Calculated properties

IrCo3Te8 (C2/m), sheet, 1 layer / r2SCAN (remark: doubtful: it includes the strain energy of another functional's geometry) / formation energy per atom -0.10 eV atom⁻¹
In₂AlTe₄ (I-42m, no. 121) / LDA / atomic volume 32.5 Å3/atom
Cu₂HgGeSe₂Te₂ (110) surface (Fmm2, no. 42), 11.9 Å thick film / r2SCAN / VBM depth below vacuum 4.80 eV
TiNb (110) surface (I4/mmm, no. 139), 4.9 Å thick film / r2SCAN / DOS within ~0.2 eV of EF 1.227 states/eV per atom
Co2CuAl3 (P4/mmm), (110) surface, 4.0 Å film / SOGGA / E_vac − EF 4.71 eV
V₁₀Mo (100) surface (C2/m, no. 12), 5.3 Å thick film / HSE06 / DOS within ~0.2 eV of EF 0.784 states/eV per atom
Ba₃Hf₂MnO₉ (P-3m1, no. 164) / DD-r²SCANH / largest local magnetic moment (spin contribution) 2.930 μB
Cd4Hg3S5Se2 (Cm), I substituting for Se (next to 3 Cd and 1 Hg), 1 in 6 / r²SCAN+SOC (remark: doubtful: it includes the strain energy of another functional's geometry) / substitution energy E_sub 0.56 eV
RhZn₂Al₆ (10-10) surface (P-62m, no. 189), 6.1 Å thick film / PBEsol / γ_surf 1.09 J/m2
CuAlF₆ (R-3, no. 148), neutral copper-site vacancy, 32-atom supercell, elemental reference states / PET-OMat-S (machine-learned potential) / formation energy E_f 8.47 eV
ScHf₂ZrN₄ (P2/m, no. 10), neutral hafnium-on-scandium antisite, 32-atom supercell, elemental reference states / PET-OMat-S (machine-learned potential) / formation energy E_f 0.63 eV
Ag₂V₂TiS₆ (110) surface (C2/m, no. 12), 9.5 Å thick film / PBEsol / DOS within ~0.2 eV of EF 0.377 states/eV per atom